Calculated properties

compound & symmetry & system & theory & remark & result \\
\hline
Pd5Si & Cmcm & neutral palladium vacancy (V(Pd)) (next to 2 Si), 36-site supercell & DFT-HSE06 & - & density of electronic states g(E) within roughly 0.4 eV on either side of the Fermi level 0.457 states/eV per atom \\
NbAu5 & P2/m & - & PBEsol+SOC & - & density of electronic states g(E) within roughly 0.4 eV on either side of the Fermi level 0.771 states/eV per atom \\
HfMn8Al3 & P3m1 & neutral hafnium-on-aluminum antisite defect (Hf(Al)) (next to 3 Al, 1 Hf and 12 Mn), 36-site supercell & DFT-PBEsol & - & density of electronic states g(E) within roughly 0.4 eV on either side of the Fermi level 1.056 states/eV per atom; spin polarization near the Fermi level 1.67 %; total magnetic moment per cell 1.739 Bohr magnetons; maximum local spin moment 0.524 Bohr magnetons \\
Ti13Nb3 & Amm2 & titanium-site hafnium (Hf(Ti)) (site 1 of 7), 1 in every 26 substituted & r²SCAN+SOC & - & density of electronic states g(E) within roughly 0.4 eV on either side of the Fermi level 1.296 states/eV per atom \\
ordered Hf0.5Ti0.5MoN2 & C2/m & - & DFT-PBEsol & doubtful: it relaxed to a cell whose proportions differ from the given one's by over 8% & density of electronic states g(E) within roughly 0.4 eV on either side of the Fermi level 0.383 states/eV per atom \\
VSnS2Se2 & P-3m1 & - & PBEsol+SOC & - & density of electronic states g(E) within roughly 0.4 eV on either side of the Fermi level 0.383 states/eV per atom; maximum local spin moment 1.162 Bohr magnetons; magnitude of the largest atomic orbital magnetic moment 0.012 Bohr magnetons \\
La2Cu2Ga & C2/m & neutral gallium-on-copper antisite defect (Ga(Cu)), 35-site supercell & DFT-HSE06 & - & density of electronic states g(E) within roughly 0.4 eV on either side of the Fermi level 0.657 states/eV per atom \\
FrCrN2 & Fd-3m & Mn substituting for Cr, 1 in 8 & optB88-vdW & - & density of electronic states g(E) within roughly 0.4 eV on either side of the Fermi level 0.426 states/eV per atom \\
NiPt & C2/m & nickel-site zinc (Zn(Ni)) (next to 4 Ni and 8 Pt), 1 in every 16 substituted & DFT-PBEsol & doubtful: it relaxed to a cell whose proportions differ from the given one's by over 8% & density of electronic states g(E) within roughly 0.4 eV on either side of the Fermi level 1.444 states/eV per atom; spin polarization near the Fermi level -37.23 %; total magnetic moment per cell 13.53 Bohr magnetons; maximum local spin moment 0.710 Bohr magnetons \\
Y5Zn2Bi & I4/mcm & neutral Zn vacancy, 32-atom cell & DFT-r2SCAN & - & density of electronic states g(E) within roughly 0.4 eV on either side of the Fermi level 0.854 states/eV per atom \\
MnRh2TeO8 & P2/m & neutral oxygen vacancy (V(O)) (next to 2 Rh and 1 Te), 24-site supercell & DFT-PBEsol & - & density of electronic states g(E) within roughly 0.4 eV on either side of the Fermi level 0.463 states/eV per atom; spin polarization near the Fermi level 9.79 %; total magnetic moment per cell 4.277 Bohr magnetons; maximum local spin moment 2.153 Bohr magnetons \\
Fe3Co & P4/nmm & neutral cobalt vacancy (V(Co)), 32-site supercell & DFT-PBEsol & - & density of electronic states g(E) within roughly 0.4 eV on either side of the Fermi level 0.806 states/eV per atom; spin polarization near the Fermi level -7.19 %; total magnetic moment per cell 71.32 Bohr magnetons; maximum local spin moment 2.675 Bohr magnetons \\
Ir3Rh5Co8 & P3m1 & - & r²SCAN+rVV10 & - & density of electronic states g(E) within roughly 0.4 eV on either side of the Fermi level 0.963 states/eV per atom; spin polarization near the Fermi level -29.01 %; maximum local spin moment 2.136 Bohr magnetons \\
PuH3 & P63/mmc & plutonium-site hafnium (Hf(Pu)), 1 in every 6 substituted & PBEsol+SOC & not the ground state & density of electronic states g(E) within roughly 0.4 eV on either side of the Fermi level 0.969 states/eV per atom; total magnetic moment per cell 22.95 Bohr magnetons; maximum local spin moment 4.519 Bohr magnetons; magnitude of the largest atomic orbital magnetic moment 2.599 Bohr magnetons \\
LaCu2Bi2S2O4 & I4/mmm & neutral Cu-on-S antisite, 33-atom cell & rVV10 & - & density of electronic states g(E) within roughly 0.4 eV on either side of the Fermi level 0.354 states/eV per atom \\
Nb2CN & P63/mmc & - & r²SCAN+SOC & - & density of electronic states g(E) within roughly 0.4 eV on either side of the Fermi level 0.376 states/eV per atom \\
ordered Zr0.5Ti0.5Te2 & P2/m & titanium-site nickel (Ni(Ti)), 1 in every 4 substituted & MS-B86bl & - & density of electronic states g(E) within roughly 0.4 eV on either side of the Fermi level 0.467 states/eV per atom \\
Ca2GaAl2 & C2/m & - & rMGGAC & - & density of electronic states g(E) within roughly 0.4 eV on either side of the Fermi level 0.382 states/eV per atom \\
Ge6Si5C3 & Cm & neutral silicon vacancy (V(Si)) (site 5 of 5), 28-site supercell & r²SCAN+SOC & - & density of electronic states g(E) within roughly 0.4 eV on either side of the Fermi level 0.120 states/eV per atom \\
HfPtPd2 & P4/mmm & - & DFT-r2SCAN & doubtful: the average over energy may be far from the value at the Fermi level itself, and can even change the other way & density of electronic states g(E) within roughly 0.4 eV on either side of the Fermi level 0.305 states/eV per atom \\
MgTiPd & P4/nmm & - & DFT-PBEsol & doubtful & density of electronic states g(E) within roughly 0.4 eV on either side of the Fermi level 0.551 states/eV per atom \\
TaNb6MoC4 & P3m1 & neutral interstitial nitrogen atom (N(i)), 48-site supercell & DFT-HSE06 & - & density of electronic states g(E) within roughly 0.4 eV on either side of the Fermi level 0.294 states/eV per atom \\
Mg3Y3Ir2Zn & P31m & - & DFT (LDA) & - & density of electronic states g(E) within roughly 0.4 eV on either side of the Fermi level 0.649 states/eV per atom \\
PdNi2Se2 & C2/m & neutral Ni vacancy, 40-atom cell & DFT-r2SCAN & - & density of electronic states g(E) within roughly 0.4 eV on either side of the Fermi level 0.718 states/eV per atom \\
La2YSn & P4/mmm & - & r²SCAN+D3(BJ)-ATM & - & density of electronic states g(E) within roughly 0.4 eV on either side of the Fermi level 1.145 states/eV per atom \\
Ni2Se3 & R-3c & - & vdW-DF3-opt1 & - & density of electronic states g(E) within roughly 0.4 eV on either side of the Fermi level 0.602 states/eV per atom \\
Sc3Ni4Ge2Si2 & Immm & neutral Ge-on-Si antisite, 33-atom cell & DFT-PBEsol & - & density of electronic states g(E) within roughly 0.4 eV on either side of the Fermi level 0.523 states/eV per atom \\
Hf2ZrNb2S10 & P3m1 & neutral interstitial lithium atom (Li(i)), 45-site supercell & HISS & - & density of electronic states g(E) within roughly 0.4 eV on either side of the Fermi level 0.308 states/eV per atom \\
MnFeZrSi2 & I-4m2 & zirconium-site molybdenum (Mo(Zr)), 1 in every 5 substituted & DFT-HSE06 & - & density of electronic states g(E) within roughly 0.4 eV on either side of the Fermi level 0.272 states/eV per atom; spin polarization near the Fermi level -6.18 %; total magnetic moment per cell 28.15 Bohr magnetons; maximum local spin moment 3.468 Bohr magnetons \\
HfPt4Se9Te & P3m1 & neutral tellurium-on-selenium antisite defect (Te(Se)) (site 4 of 9), 45-site supercell & BEEF-vdW & - & density of electronic states g(E) within roughly 0.4 eV on either side of the Fermi level 0.261 states/eV per atom \\
VNi4Ga & P-1 & - & BEEF-vdW & - & density of electronic states g(E) within roughly 0.4 eV on either side of the Fermi level 0.920 states/eV per atom \\
TaNb2Mo4W4 & C2/m & - & r²SCAN+rVV10 & - & density of electronic states g(E) within roughly 0.4 eV on either side of the Fermi level 0.433 states/eV per atom \\